r2SCAN+rVV10 predicts that ordered K₀.₂Li₀.₈Br (space group Cc, No. 9) has a net magnetization of 0.00 μB/atom.

r2SCAN+U predicts that Ba₂CrRuO₆ (space group P6̄m2, No. 187) has an E_f of -2.44 eV/atom.